DFT results

We ran r²SCAN molecular dynamics on the recoil ejection of SiH from the surface of H/Si(100) at a coverage of 3.4 nm⁻² (substrate initially bare with p(2×2) buckled dimers) (9.649 eV of recoil energy imparted along the outward normal to the entire SiH moiety, attached via 3 Si–Si bonds with its Si lying 1.39 Å beneath the topmost atom, 1.18 nm² simulation cell, 0 K, single run) and found that its kinetic energy of the SiH along the normal (at 76.25 fs) is 1.18 eV, its kinetic energy of the SiH along the normal (at 94.46 fs) is 0.97 eV and its kinetic energy of the SiH along the normal (at 115.8 fs) is 0.69 eV.